At the PBEsol level, a substitutional vanadium impurity at the tantalum site in M-yttrium tantalate (C2/c) (on 1 of 4 sublattice sites) (remark: doubtful: two programs disagree under PBEsol) shows a substitution energy of 1.91 eV. According to rVV10, TiPt2S5Se (P3m1) has a mean density of states in a window of roughly ±0.4 eV centred on E_F of 0.210 states/eV per atom, a G_VRH of 29.29 GPa, a polycrystalline Young's modulus (Hill) of 72.77 GPa, a C11 of 157.8 GPa, a C12 of 47.25 GPa and a C13 of 24.78 GPa. At the PBEsol level, a neutral barium vacancy (V_Ba) in NbBaAs (P4/nmm) (24-atom host supercell) shows a mean density of states in a window of roughly ±0.4 eV centred on E_F of 0.507 states/eV per atom. According to HSE06, the (001) surface of ZnGeO3 (Pnma) (7.5 Å film) has an IP of 8.07 eV. At the HSE06 level, Zn substituting for Mo in Mg2Mo3O8 (P63mc) (1 in 6) (remark: doubtful: a label or description may not fit the structure that was computed) shows a theoretical width of the largest electronic gap close to E_F of 1.698 eV and a theoretical gap between the highest occupied and lowest unoccupied levels of 1.698 eV. At the HSE12s level, the (100) face of Li4OBr2 (I4/mmm) (film thickness 3.9 Å) shows an EA of 1.62 eV. At the LDA level, Bi4MgO8 (P-1) shows a theoretical width of the largest electronic gap close to E_F of 0.822 eV and a theoretical gap between the highest occupied and lowest unoccupied levels of 0.822 eV. At the r²SCAN+SOC level, the (100) face of Cd2Au4Ca (I4/mmm) (film thickness 3.5 Å) shows an electron work function of 4.89 eV. At the PET-OMAD-S (machine-learned potential) level, In3S4 (Cmmm) shows a heat of formation of -0.56 eV atom⁻¹. According to HISS, Pd9Y2Te (P4/mmm) has a mean density of states in a window of roughly ±0.4 eV centred on E_F of 0.297 states/eV per atom. At the r2SCAN level, Zr3RhGa5 (P31m) shows a length of lattice vector a of 6.642 Å and a lattice parameter c of 4.048 Å. At the HSE06 level, the (110) face of Ni2Fe3Mn (P4mm) (film thickness 8.0 Å) shows a mean density of states in a window of roughly ±0.2 eV centred on E_F of 0.251 states/eV per atom, a spin polarization around the Fermi energy of 15.05 % and a highest spin magnetic moment among all atomic sites of 4.102 μ_B.